Simulation summary

formula, space group, case, theory, lowest zone-center optical phonon frequency (negative if imaginary) [cm-1]
ordered Sc0.5In0.5N, No. 123, "+3.6% uniaxial strain along [110], other dimensions held", LDA, -58.33